[G0W0 with spin-orbit coupling] ordered MgTe0.8Se0.2 (#156): calculated band gap = 3.35 eV
[HSE] BiGa2S4 (#126): calculated band gap = 3.30 eV
[HSE] Sr24Hf3MoO32 (#123): calculated band gap = 2.10 eV
[HSE] TiGe2O6 (C2/c): calculated band gap = 5.13 eV
[HSE] Cd2ScSbO6 (#14): calculated band gap = 3.70 eV
[r2SCAN+rVV10] Li2HfSe3 (#12): calculated band gap = 1.55 eV
[HSE] Bi3Nb12ReO36 (#1): calculated band gap = 2.25 eV
[r2SCAN0] SnGeF6 (Fm-3m): calculated band gap = 6.16 eV
[HSE] scandium metaphosphate (#9): calculated band gap = 7.34 eV
[DD-r2SCANH with spin-orbit coupling] ordered Ge0.5Si0.5O2 (#152): calculated band gap = 8.89 eV
[HSEsol] ordered MgSnSb0.0625AsP0.9375 (#5): calculated band gap = 1.62 eV
[G0W0 with spin-orbit coupling] In2TeSe2 (#109): calculated band gap = 2.49 eV